First-principles data

r²SCAN gives O interstitial near the amorphous SiO2/amorphous InGaZnO4 interface (1.7 Å into the amorphous InGaZnO4 from interface 2, bonded to 1 O at charge +2, bonded to 1 Ga + 1 In + 1 Zn at charge -2) (remark: one site in one model; shallow levels aren't counted) a stable charge state at the a-InGaZnO4 VBM of 1 e and a stable charge state with the Fermi level at the conduction band minimum of a-InGaZnO4 of -2 e.